## orthorhombic Th6PdC4 [Cmcm]
hybrid DFT (HSE06) results
theoretical band gap: 0.00 eV

## monoclinic ScV3O9 [C2/c]
Boltzmann equation in the hybrid HSE06 results
mean width of the phonons, as a share of their frequency, in HSE06 at 300 K: 15.4 %

## Mg2ZnO3 [Immm], temperature: 300
hybrid DFT (HSE06) results
lattice thermal conductivity along c at 300 K by the Boltzmann equation in HSE06: 16.10 W/(m K)
rise in the lattice thermal conductivity in HSE06 at 300 K with one isotope of each element: 2.4 %

## Cs6RbAs [C2/c]
DFT (r2SCAN) results
remark: the magnetic order is undecided
largest atomic moment: 0.04 μB
magnetisation: 0.01 T
size of the spin polarisation at Fermi level: 15 %